Computed values

alpha-PbAlO(BO<sub>3</sub>) by vdW-DF-cx → C<sub>33</sub> 157 GPa, C<sub>44</sub> 91.0 GPa, C<sub>66</sub> 56.4 GPa